DFT results

bare TiN(100) surface, reaction Hf(NEtMe)4 → C12H31HfN4* + H* (by C-H scission, with the H going to the surface's N; Hf(NEtMe)4 = tetrakis(ethylmethylamido)hafnium), 1.16 nm² cell, gas at 10 Pa by transition-state theory on r2SCAN+rVV10 (remark: this method missed its lab check on sticking probabilities; crowded by its periodic images; with estimated vibrations) => log10 of the attempt frequency for reaction from the adsorbed state in s⁻¹ at 250 °C 12.8, decadic logarithm of the rate coefficient in s⁻¹ for reaction out of the adsorbed state at 250 °C 2.1
clean Ru(0001) surface, reaction [C2H3O2]* + Ta(NMe2)5 → NMe2* + [C2H3O2]Ta(NMe2)4* (Ta(NMe2)5 = pentakis(dimethylamido)tantalum) at a full inhibitor layer of acetic acid (bound by AcOH → C2H3O2* + ½ H2; 7.6 per nm²), 1.57 nm² cell, gas at 10 Pa by transition-state theory on r2SCAN+rVV10 (remark: not checked against measurements; a surface atom is drawn up, over an unknown barrier; from a constrained structure, not a true saddle; with estimated vibrations) => log10 of the attempt frequency for reaction from the adsorbed state in s⁻¹ at 250 °C 9.6, decadic logarithm of the rate coefficient in s⁻¹ for reaction out of the adsorbed state at 250 °C -57.8
amorphous SiO2 with 4.1 OH per nm², reaction [C5H13O2Si]* + Ru(tmm)(CO)3 → [C5H13O2Si]Ru(tmm)(CO)2* + CO (Ru(tmm)(CO)3 = tricarbonyl(trimethylenemethane)ruthenium) at a full inhibitor layer of trimethoxy(propyl)silane (bound by Si(nPr)(OMe)3 + H* → SiC5H13O2* + CH4O; 2.8 per nm²), less one molecule per cell,, 1.45 nm² cell, gas at 10 Pa by transition-state theory on r2SCAN+rVV10 (remark: not checked against measurements; an unconfirmed saddle; one patch of a glass that a learned potential made; the slab has a lower form; with estimated vibrations) => log10 of the attempt frequency for reaction from the adsorbed state in s⁻¹ at 250 °C 12.1, decadic logarithm of the rate coefficient in s⁻¹ for reaction out of the adsorbed state at 250 °C -8.0